Simulation summary

DFT-r2SCAN predicts that CaYIn₄ (space group #47) has a stiffness matrix element C11 of 68.3 GPa, a stiffness matrix element C12 of 36.8 GPa, a stiffness matrix element C13 of 35.6 GPa, a stiffness matrix element C22 of 95.0 GPa, a stiffness matrix element C23 of 43.6 GPa and a stiffness matrix element C33 of 91.0 GPa.